CuNiMnTe3 (P21/m, No. 11); r²SCAN+rVV10; DOS at the Fermi level (SOC included): 0.42 per eV per atom
NbVRh2 (P4/mmm, No. 123); DFT (r2SCAN); Drude plasma frequency: 5.02 eV; vF,rms: 4.29 ×10⁵ m/s; ρλ: 9.06 ×10⁻¹⁶ Ω m²; lowest free-carrier plasma energy: 4.53 eV; plasma frequency along the direction where it is highest: 5.24 eV; figure of merit ρλ along the optimal transport axis: 8.48 ×10⁻¹⁶ Ω m²
K2Rh2GeO6 (C2/m, No. 12); DFT (r2SCAN); n(Ge 4p) per atom summed over filled states: 0.9; Ge 4p-band center vs. VBM (occupied states): -5.76 eV; n(O 2p) per atom summed over filled states: 4.9; O 2p-band center vs. VBM (occupied states): -4.03 eV
Rb2NiRh3F12 (R-3m, No. 166); r²SCAN+U; orbital-resolved DOS at EF for Ni 3d (eV⁻¹ per Ni atom): 0.011; orbital-resolved DOS at EF for Rh 4d (eV⁻¹ per Rh atom): 1.17; orbital-resolved DOS at EF for F 2p (eV⁻¹ per F atom): 0.086
CsK4Hg3F12 (Im-3, No. 204); DFT (r2SCAN); calculated electronic band gap: 0.0 eV
CuFeF5 (P-1, No. 2); r²SCAN+U shifted to the HSE06 gap; refractive index for 589 nm light polarised at an angle of 42° to the a-axis: 1.49; index of refraction at 42° to the b-axis for a wavelength of 589 nm: 1.57; refractive index at 589 nm at 35° to the c axis: 1.61
Sn2SbO6 (P42/mnm, No. 136), Mössbauer signal from 119Sn nuclei; DFT (r2SCAN); isomer shift at Sn nuclei (CaSnO3 or SnO2 standard): 0.39 mm/s; quadrupole splitting (QS) at the Sn site: -0.53 mm/s; principal EFG component Vzz at the Sn site: 6.17 ×10²¹ V/m²; EFG asymmetry (Sn): 0.50
MgCoRuSn (F-43m, No. 216); DFT (r2SCAN); reflectivity for light of wavelength 450 nm: 41 %; reflectivity for light of wavelength 550 nm: 56 %; reflectivity for light of wavelength 633 nm: 56 %; reflectivity for light of wavelength 650 nm: 56 %
Rb2CaSn2Se4 (C2/m, No. 12); r²SCAN+rVV10; m*h,b: 0.28 m_e; hole band mass in a direction inclined at 6° to [100]: 0.85 m_e; hole effective mass at 6° from the normal to the ab plane: 9.1 m_e
Ba2SrCaCu (P4/mmm, No. 123); DFT (r2SCAN); hyperbolic bandwidth: 0.00 eV; mean ε2 over 800–2500 nm (interband only, no Drude term): 28
Rb2Bi2Ga2O7 (P-3m1); DFT (r2SCAN); valence-band hole effective mass within the ab plane: 12 m_e
NiPt (P2/m, No. 10); DFT (r2SCAN); resistivity–mean free path product along the worst axis: 14.7 ×10⁻¹⁶ Ω m²; transport spin polarization Pt: 45 %
CuSc6Br10 (P-1); r²SCAN+rVV10; shortest Cu–Sc bond length: 2.50 Å; shortest Sc–Br bond length: 2.63 Å
Rb2Pb2Si2O7 (P-3m1, No. 164); DFT (r2SCAN); valence-band hole effective mass within the ab plane: 2.9 m_e; mh* along c: 17 m_e
Na2MnNpSe4 (P2/m, No. 10); DFT (r2SCAN); modulus of the Mn atomic spin moment with SO coupling: 4.45 μ_B; modulus of the Np atomic spin moment with SO coupling: 2.89 μ_B
C6H6AgClN4O4 (P-1, No. 2); r²SCAN+rVV10; density-of-states mass of conduction electrons: 4.6 m_e; electron effective density of states (Nc) at 300 K: 2.5e+20 cm^-3; CB1–CB2 separation: 0.07 eV; effective hole mass: 3.6 m_e; hole DOS mass mdh: 6.3 m_e; Nv at 300 K: 4e+20 cm^-3
Cu2FeCrO4 (P-3m1, No. 164); r²SCAN+U; ab-plane effective electron mass: 2.0 m_e
BaPb(SO4)2 (Pmc21, No. 26); r²SCAN shifted to the HSE06 gap+SOC; lowest photon energy with direct absorption coefficient α_dir ≥ 1 μm⁻¹: 5.46 eV; calculated offset of the absorption onset above the band gap: 0.13 eV; lowest photon energy with direct absorption coefficient α_dir ≥ 10 μm⁻¹: 5.64 eV; direct contribution to the absorption coefficient at 589 nm: 0.00 per μm; ideal PCE at 0.5 μm absorber thickness (direct transitions only): 0.0 %
YRhAl2 (Cmcm, No. 63); DFT (r2SCAN); principal EFG component Vzz at the Y site: -8.25 ×10²¹ V/m²; EFG asymmetry (Y): 0.82; principal EFG component Vzz at the Rh site: 5.16 ×10²¹ V/m²; EFG asymmetry (Rh): 0.67; principal EFG component Vzz at the Al site: 2.28 ×10²¹ V/m²; EFG asymmetry (Al): 0.22
TlPuSn2I8 (P2/m, No. 10); r²SCAN+U; ΔE_hull: 44 meV per atom; crystallographic density Dx: 5.21 g cm⁻³
Rb3Sc3SnSe8 (R-3m, No. 166); r²SCAN+rVV10; ΔE_hull: 16 meV per atom; E_coh: 4.26 eV atom⁻¹; crystallographic density Dx: 4.40 g cm⁻³; formation energy E_f calculated with spin–orbit coupling (SOC): -1.579 eV atom⁻¹
V3(P2S6)2 (C2, No. 5); r²SCAN+rVV10; magnetization M: 0.1 Bohr magnetons per atom
Y4PdZn (F-43m); DFT (r2SCAN); orbital-resolved DOS at EF for Y 4d (eV⁻¹ per Y atom): 0.89; orbital-resolved DOS at EF for Pd 4d (eV⁻¹ per Pd atom): 0.11; orbital-resolved DOS at EF for Zn 3d (eV⁻¹ per Zn atom): 0.011
Na2NpO2F4 (C2/m, No. 12); hybrid DFT (HSE06); calculated minimum vertical gap between the valence and conduction bands: 4.11 eV
La2Ni5Si4 (Fmmm, No. 69); DFT (r2SCAN); n(La 5d) per atom summed over filled states: 2.3; barycentre of the filled part of the La 5d band referenced to the Fermi energy: -2.69 eV; n(La 4f) per atom summed over filled states: 0.2; barycentre of the filled part of the La 4f band referenced to the Fermi energy: -2.06 eV; n(Ni 3d) per atom summed over filled states: 8.9; barycentre of the filled part of the Ni 3d band referenced to the Fermi energy: -2.33 eV
ZnVSF5 (P-1, No. 2); r²SCAN+U; elastic tensor component C11: 52.4 GPa; elastic tensor component C12: 16.5 GPa; elastic tensor component C13: 2.9 GPa; elastic tensor component C22: 61.9 GPa; elastic tensor component C23: 8.9 GPa; elastic tensor component C33: 22.8 GPa
C28H30N4NiO8 (P-1, No. 2); hybrid DFT (HSE06); calculated electronic band gap: 3.6 eV
C20H40CoN4O12 (P-1, No. 2); r²SCAN+rVV10; elastic tensor component C24: 0.7 GPa; elastic tensor component C25: -1.8 GPa; elastic tensor component C26: -1.6 GPa; elastic tensor component C34: 0.6 GPa; elastic tensor component C35: 4.6 GPa; elastic tensor component C36: -0.2 GPa
Ni3Pt2Ga2 (C2/m, No. 12); DFT (r2SCAN); elastic tensor component C11: 287 GPa; elastic tensor component C12: 182 GPa; elastic tensor component C13: 154 GPa; elastic tensor component C22: 222 GPa; elastic tensor component C23: 167 GPa; elastic tensor component C33: 232 GPa
Ca3GeBr8 (R-3m); r²SCAN+rVV10 shifted to the HSE06 gap; no(589 nm): 2.02; refractive index along the c axis at 589 nm: 1.96
Ba6PtAu (P-31c, No. 163); DFT (r2SCAN); net spin magnetic moment including spin–orbit interaction: 0.51 μB per formula unit
MnCoP6 (C2/m, No. 12); DFT (r2SCAN); magnetization: 0.19 T; degree of spin polarisation at the Fermi energy: -93 %